Calculated properties

[LAK on r²SCAN geometries] amorphous InGaZnO4 of low density (4.75 g/cm³), Zn atom (bonded to 4 O; 2.86 Å from the defect) at interstitial H (charge -1; as a hydroxyl; nearest metals Zn at 2.6 Å, In at 2.8 Å, In at 2.8 Å, Zn at 2.9 Å and Zn at 3.1 Å) (remark: such values missed their lab check; a learned potential made the glass; it may ionize in a larger cell; metals trap two of the electrons, and in HSE06 such forms are almost never as stable as charge +1): ⁶⁷Zn quadrupole coupling C_Q (eQV_zz/h) = 20.2 MHz
[RPBE//rev-vdW-DF2] Al(C2H5)2F* → Al(C2H5)F* + C2H5* on Al-terminated Al3Ta(110): activation energy (E_a) relative to the adsorbed reactant state = 0.03 eV, E_a,app (from the gas-phase reactant) = -0.64 eV